Crystal	Symmetry	Case	Method	Remark	Result	expt.
TiIr₂Cu	P4/mmm	nickel at the copper position, sublattice concentration 1/8	r2SCAN meta-GGA	-	mean density of states in a window of roughly ±0.4 eV centred on EF 0.711 states/eV per atom	-
Ba₂Ga₃Al	Fmmm	-	DFT (PBEsol)	-	mean density of states in a window of roughly ±0.4 eV centred on EF 0.667 states/eV per atom	-
Cr₃N₂	R3̄c	neutral carbon interstitial, 40 atoms per supercell	PBEsol+DMFT	-	long-time d-shell moment in the paramagnet (maximum over sites) 0.412 μB; largest instantaneous d-shell magnetic moment 2.003 μB	-
Cs2GeSeTe	P21/m	-	HSE06 hybrid DFT	-	theoretical band-gap energy 1.27 eV	-
Hf₅Co₂Sb	Fmmm	molybdenum at the hafnium position (3-fold site), sublattice concentration 1/20	DFT (PBEsol)	doubtful: it relaxed to a cell whose proportions differ from the given one's by over 8%	mean density of states in a window of roughly ±0.4 eV centred on EF 1.014 states/eV per atom	-
Hf₄TiC₂N₃	Immm	-	DFT-LDA	doubtful: it includes the strain energy of another functional's geometry	formation energy from the elements -1.87 eV per atom	-
LaIrPdGa₂	P4/nmm	neutral palladium monovacancy, 30 atoms per supercell	DFT (PBEsol)	-	mean radial displacement of the defect's first coordination shell (positive outward) -0.256 angstrom; largest displacement of a host atom 0.294 angstrom	-
Mg₃ZnSn₂O₈	Imm2	neutral oxygen monovacancy (next to 1 Mg, 2 Sn and 1 Zn), 28 atoms per supercell	GW (G0W0@r²SCAN)	-	theoretical largest eigenvalue gap in the neighborhood of the Fermi level 2.771 eV; theoretical energy of the lowest unoccupied state relative to the highest occupied state 2.771 eV	-
Cd₂Ge₂PBiAs₂	C2	-	TASK	-	theoretical band-gap energy 0.27 eV	-
TaMo₃S₇Se	P3m1	arsenic at the selenium position, sublattice concentration 1/4	HSE06+D3(BJ)	-	energy of substitution 1.81 eV	-
NbC	P63/mmc	-	DFT (PBEsol)	-	mean density of states in a window of roughly ±0.4 eV centred on EF 0.382 states/eV per atom	-
Ta₂Cr	I4/mmm	(001)-oriented surface, 14.5-Å-thick slab	HSE06 hybrid DFT	-	theoretical band-gap energy 0.00 eV	-
Zr₃RuLiZn	I4/mmm	-	r2SCAN meta-GGA	-	cell volume per atom 18.0 A^3/atom	-
Zr₃AlO	Cmcm	-	DFT (PBEsol)	-	mean density of states in a window of roughly ±0.4 eV centred on EF 0.610 states/eV per atom	-
cassiterite (SnO₂)	-	germanium at the oxygen position, Ge doping level: 25%	DFT (PBEsol)	doubtful	refractive index n (λ = 589 nm) 2.716	-
rhombohedral BaTiO₃	-	-	DD-r²SCANH	-	theoretical band-gap energy 4.67 eV	BaTiO3 (P4mm): band gap 3.3 eV (n-type)